Simulation summary

Compound, Space group, Case, Theory, Remark, Result
AlKTe2, #140, "(101) surface, 10.7 Å thick film", HSE06@PBE, -, ionization energy 5.22 eV
C, -, "substitutional phosphorus dopant in a sheet, substitution level 1/54", SevenNet-0 (machine-learned potential), -, substitution energy 1.87 eV
AlIn3S6, #146, -, MACE-MPA-0 (machine-learned potential), -, volume 21.3 Å³/atom
L10 GaMn, #123, "(110) surface, 3.8 Å thick film", PBE, -, mean distance to the nearest neighbour 2.654 Å; distance between the film's outermost nuclei 2.147 Å; shortest distance between two atoms 2.654 Å
Sb2SnZn, -, "(001) film, approximately 14 Å thick, with As on the outermost Sb sites", HSE06, -, calculated band gap 0.00 eV
α-RbAlF4, P4/mbm, "(100) surface, 10.4 Å film", LDA, doubtful: it includes the strain energy of another functional's geometry, surface energy 0.85 J/m2
Al2N3Y, #11, "(100) surface, 5.6 Å thick film", r2SCAN, -, work function 2.92 eV
AuCuIn6Ni4, #71, -, PET-OMat-S (machine-learned potential), -, shear modulus (Hill average) 37.18 GPa; Young's modulus (Hill average) 98.64 GPa; highest zone-centre vibration of the computed cell 220.4 cm⁻¹; energy of mixing from Ni2AuIn3 and Ni2CuIn3 in the Cmmm structure 6.866 meV/atom
BaN8Si6, #44, "carbon substitutional on nitrogen (site 1 of 3), 12.5% C-doped", PBE, -, calculated widest gap near the Fermi level 2.389 eV; calculated gap between filled and empty levels 0.056 eV
B2Nb3, #127, -, PBEsol, -, density of states within about 0.4 eV of the Fermi level 0.324 states/eV per atom
Mo3ReS8, Pmm2, "neutral Mo vacancy (site 3 of 3), 24-atom cell", r2SCAN+D3(BJ), -, density of states within about 0.4 eV of the Fermi level 0.587 states/eV per atom
Se2Ta, -, sheet, PBE, -, work function 5.39 eV
Si2Sr, #212, "(001) surface, 6.5 Å thick film", PBEsol, -, surface energy 0.95 J/m2
GeSeSnTe, #6, "sheet, 2 monolayers", HSE06@PBE, doubtful, electron affinity 3.20 eV
BrCdI, #156, "sheet, 2 monolayers", PBE+D3(BJ), doubtful, ionization energy 6.49 eV
Co3NiCu2, C2/m, "(100) surface, 8.3 Å film", LDA, -, surface energy 2.73 J/m2
AlIn2N6Sc3, #157, "neutral aluminum antisite on the indium site, 36-atom host supercell, chemical potentials taken from the elemental phases", r2SCAN+D3(BJ), doubtful: it includes the strain energy of another functional's geometry, formation energy -2.31 eV
InSbTe3, R3m, -, optB88-vdW, doubtful, density of states within about 0.4 eV of the Fermi level 0.248 states/eV per atom
Ga2SSe, #187, -, HSE03, -, calculated widest gap near the Fermi level 1.778 eV; calculated gap between filled and empty levels 1.778 eV
Ru2Al3, I4/mmm, "Cd substituting for Al (next to 9 Al and 5 Ru), 1 in 27", PBE, -, density of states within about 0.4 eV of the Fermi level 0.353 states/eV per atom
Bi2Sb2S3Te3, Cm, "neutral Te-on-S antisite (site 3 of 3), 30-atom cell", r2SCAN+D3(BJ), -, calculated widest gap near the Fermi level 0.480 eV; calculated gap between filled and empty levels 0.480 eV
Cd2SeTe, P3m1, -, revPBE, -, volume 34.6 Å³/atom
Ca3BN3, P4/mmm, "Si substituting for N (next to 1 B), 1 in 12", PBE+D3(BJ), doubtful, net spin moment of the cell 0.238 μB; largest spin moment on one atom 0.039 μB
Ni2GeSi, P21/m, "(010) surface, 8.4 Å film", LDA, -, work function 4.74 eV